DFT (r2SCAN) predicts that rhombohedral Np$_2$O$_4$F (space group R$\bar{3}$m) has an E$_f$ of -3.47 eV atom⁻¹.
r2SCAN+rVV10 predicts that Li2HfI6 (space group R-3) has an E$_f$ of -1.20 eV atom⁻¹.
DFT (r2SCAN) predicts that cubic ScZrRhCu (space group F$\bar{4}$3m) has an E$_f$ of -0.56 eV atom⁻¹.
DFT (r2SCAN) predicts that monoclinic Mg$_8$Cu$_2$Al$_4$Si$_7$ (space group Pm) has an E$_f$ of -0.04 eV atom⁻¹.